Simulation summary

Calculations on ReO3-type WO$_{3}$ with RPBE yield a Poisson's ratio (Hill average) of 0.265, a longitudinal speed of sound in a polycrystal of 7.668 km/s, a transverse speed of sound in a polycrystal of 4.334 km/s and an elastic Debye temperature of 591.3 K. When WO3 (phase not stated) is measured, the Debye temperature is 380 K (1 to 55 K, calorimetric, heat capacity). Calculations on CuFe$_{2}$Co$_{2}$Ni$_{7}$ in P$\bar{4}$m2 with PBEsol yield a density of states within about 0.4 eV of the Fermi level of 0.992 states/eV per atom, a spin polarisation near the Fermi level of -54.74 % and a largest spin moment on one atom of 2.624 μB. With PET-OMAD-S+D3(BJ) (machine-learned potential), we obtain for In2PBr in R3m (remark: without LO-TO splitting) a highest zone-center phonon of 341 cm-1. With WC, we obtain for ordered ZnSe$_{0.75}$Te$_{0.25}$ in P3m1 an electron effective mass of 0.09 m_e. With PBE, we obtain for YSc$_{2}$In$_{2}$N$_{5}$ in R3m (under uniaxial strain of +1.5% in the [11$\bar{2}$0] direction) (remark: doubtful) an electron effective mass of 0.56 m_e. With r²SCAN, we obtain for Ti$_{5}$NbC$_{3}$N$_{3}$ in Cm (under uniaxial strain of -1.6% in the [100] direction) a density of states within about 0.4 eV of the Fermi level of 0.320 states/eV per atom, an energy relative to the unstrained cell of 3.994 meV/atom and a uniaxial stress, positive in tension of -7.641 GPa. With LDA, we obtain for zinc-blende AlAs a theoretical smallest direct gap of 1.929 eV. In experiments on it, the smallest direct gap is 3.02 eV. Calculations on SrLaCoO$_{4}$ in Cmcm with PBEsol yield a magnetic moment of 0.2 μB/atom. Calculations on WN in P63/mmc (+2.25% uniaxial strain along [1-100], other dimensions held) with optB88-vdW yield a theoretical band gap of 0.0 eV. Calculations on zinc-blende GaAs (+1% (110) biaxial strain) with PW91 (remark: doubtful: the gap is so narrow that the bands may be inverted) yield a hole mass (harmonic mean over directions) of 0.047 m_e. As measured, unstrained GaAs (zincblende, F-43m) has a hole mass of 0.45 m_e. With PBE, we obtain for NiSnP$_{2}$O$_{8}$ in C2/m a mean distance from the P site to its 4 nearest neighbours of 1.558 Å. Calculations on HfNb$_{4}$C$_{5}$ in R$\bar{3}$m (+2.4% (0001) biaxial strain) with PBE (remark: doubtful) yield a density of states within about 0.2 eV of the Fermi level of 0.243 states/eV per atom. With SevenNet-0 (machine-learned potential), we obtain for AuInZr$_{2}$O$_{6}$ in Pmm2 (remark: without LO-TO splitting) a highest zone-center phonon of 541 cm-1. With GFN1-xTB (tight binding), we obtain for ZrSi$_{2}$N$_{4}$ in Pm (-3.6% strain along [010], no Poisson relaxation) (remark: doubtful) a hole mass (harmonic mean over directions) of 1.914 m_e. With PET-OMAD-S (machine-learned potential), we obtain for orthorhombic MnAl$_{6}$ (under biaxial strain of +2.25% in the (001) plane, other dimensions fixed) an energy relative to the unstrained cell of 11.17 meV/atom and a mean in-plane stress, positive in tension of 5.029 GPa. Calculations on Hf$_{6}$CoNi$_{3}$Si$_{6}$ in Cm (+1.5% (001) biaxial strain) with PBEsol yield a volume of 15 Å³/atom. With PBE, we obtain for Ga2Al3P3As2 in R3m a lattice constant a of 3.958 Å, a lattice constant c of 48.48 Å, a density of 3.507 g/cm³, a mean distance to the nearest neighbour of 2.407 Å, a shortest distance from Ga to its first shell of neighbours of 2.389 Å and a longest distance from Ga to its first shell of neighbours of 2.485 Å. With LDA, we obtain for γ-TiAl a volume of 15 Å³/atom. Calculations on a sheet of TiSnS4 (+4.8% biaxial strain in its plane) with r²SCAN yield an electron affinity of 6.4 eV. Calculations on ordered Sn$_{0.2}$Ge$_{0.1}$Si$_{0.7}$ in Imm2 with GFN1-xTB (tight binding) yield a bulk modulus of 78 GPa. Calculations on Sc$_{2}$CaSnO$_{6}$ in R3 with PBE (remark: doubtful) yield a hole mass (harmonic mean over directions) of 2.985 m_e. With MACE-MPA-0 (machine-learned potential), we obtain for RhCo in R$\bar{3}$m (+3.6% (11$\bar{2}$0) biaxial strain) an energy relative to the unstrained cell of 42.29 meV/atom and a mean in-plane stress, positive in tension of 13.68 GPa. With PBE+D3(BJ), we obtain for Cd$_{3}$Pb$_{5}$O$_{8}$ in Imm2 a volume of 19 Å³/atom. Calculations on Be$_{3}$Cd$_{2}$Zn$_{2}$Te$_{7}$ in R3m with MACE-MPA-0+D3(BJ) (machine-learned potential) yield a lowest optical phonon at the zone centre (negative if imaginary) of 17.08 cm⁻¹.